DFT results

Within DFT (r2SCAN), TaCuSi (Imma) is found to have a Ta 5d PDOS at E$_F$ (states/eV/Ta atom) of 0.23, a Cu 3d PDOS at E$_F$ (states/eV/Cu atom) of 0.041 and a Si 3p PDOS at E$_F$ (states/eV/Si atom) of 0.046. Ti$_4$GaAsN$_2$ (P$\bar{6}$m2, No. 187) was studied in DFT (r2SCAN), where its Ti 3d PDOS at E$_F$ (states/eV/Ti atom) equals 0.76, its Ga 4s PDOS at E$_F$ (states/eV/Ga atom) equals 0.017, its Ga 4p PDOS at E$_F$ (states/eV/Ga atom) equals 0.21, its As 4s PDOS at E$_F$ (states/eV/As atom) equals 0.008, its As 4p PDOS at E$_F$ (states/eV/As atom) equals 0.086 and its N 2p PDOS at E$_F$ (states/eV/N atom) equals 0.037.